Calculated properties

r2SCAN predicts that triclinic AgAs₂P₂Br in P1̄, #2 has a formation energy from the elements of -0.14 eV per atom. r2SCAN gives orthorhombic Ba₂Nb₃O₉ in Cmmm, #65 a volume per atom of 14.1 Å³/atom.